Hf₃NbO₈ (No. 25), point defect v_{O} (q = 0) (site 6 of 6), supercell size: 24 atoms, reference: pure elements
functional: MACE-MPA-0 (machine-learned potential)
defect formation energy: 6.69 eV